compound & space group & case & method & result \\
\hline
CsK2Nb3O9 & P4mm, no. 99 & - & DFT-r2SCAN & computed electronic band gap 1.31 eV \\
ZrTi4N5 & R-3m, no. 166 & - & DFT-r2SCAN & ρ 5.86 g/cm3; E_coh per atom 6.74 eV atom⁻¹; density of states at the Fermi level 0.412 per eV per atom \\
Ag2CdSiSe3S & Cm, no. 8 & - & DFT-HSE06 & computed electronic band gap 1.52 eV \\
TiFeCo2 & P4/mmm, no. 123 & double counting: fixed, kelvin: 600 & r2SCAN+DMFT at 600 K with a fixed double counting, paramagnetic & DMFT gap in the paramagnetic phase 0.0 eV; largest long-time local moment (z component, paramagnetic DMFT) 2.42 μB; largest DMFT instantaneous local moment m_inst along the spin quantisation axis 2.68 μB \\